- SiH3Cl* dissociation to SiH2Cl* + H* on the Ni/Si termination of NiSi(111), EtCp-precovered at 1.9 nm⁻², slab area 1.54 × 10⁻¹⁴ cm² per cell: RPBE//rev-vdW-DF2 (remark: an adsorbed state may be short-lived; no saddle, as the path falls straight to the products; the reactant is unbound in this method, so this means little) proposed-path barrier height above the adsorbed initial state 0.01 eV
- dissociative step H2* → 2 H* on the Ru(0001) slab precovered to 3.1 Me-amd nm⁻², 1.59 nm² cell, Me-amd: N,N'-dimethylacetamidinate: optB88-vdW//rev-vdW-DF2 (remark: the same calculation in rev-vdW-DF2 missed its lab check on clean surfaces' barriers; an adsorbed state may be short-lived; no saddle was found on the path) proposed-path barrier height above the adsorbed initial state 0.03 eV
- the reaction cyclo[CH(SiI)CHCHCHCH]* → cyclo[CH(Si)CHCHCHCH]* + I* on Mo/Si-terminated tetragonal MoSi2(110): RPBE//rev-vdW-DF2 (remark: no saddle, as the path falls straight to the products) proposed-path barrier height above the adsorbed initial state 0.01 eV
- breakdown of Hf(NH3)Br4 already adsorbed on Hf/N-terminated HfN(100) into HfBr4* and NH3*: rev-vdW-DF2 (remark: this method missed its lab check; a stray imaginary mode, so a lower structure may lie near; no saddle was found on the path) proposed-path barrier height above the adsorbed initial state 1.03 eV
- the reaction Mo(PF2)(PF3)3* → Mo(PF2)(PF3)2* + PF3* on Mo(110): RPBE//rev-vdW-DF2 (remark: no saddle, as the path falls straight to the products) proposed-path barrier height above the adsorbed initial state 0.22 eV